When aluminum at the gallium position in orthorhombic AuAg4Ga (space group Amm2) (1 of 6 replaced) is calculated with BEEF-vdW, the near-Fermi-level density of states (DOS, window half-width ≈ 0.4 eV) is 0.268 states/eV per atom.
We ran r2SCAN on gadolinium at the ruthenium position in pyrite-type ruthenia (1 of 8 replaced) and found that its near-Fermi-level density of states (DOS, window half-width ≈ 0.4 eV) is 0.386 states/eV per atom, its spin polarization ratio near the Fermi energy is -31.05 %, its net spin magnetisation per cell is 9.641 μ_B and its highest spin magnetic moment among all atomic sites is 6.894 μ_B.
When silicon at the aluminum position (next to 5 Al, 2 Rh and 2 Ti) in tetragonal Ti2RhCuAl8 (space group P4/mmm) (1 of 16 replaced) is calculated with r2SCAN+SOC, the near-Fermi-level density of states (DOS, window half-width ≈ 0.4 eV) is 0.445 states/eV per atom.
We ran PBEsol on cubic Mg7Sb (space group Fm-3m) and found that its near-Fermi-level density of states (DOS, window half-width ≈ 0.4 eV) is 0.402 states/eV per atom.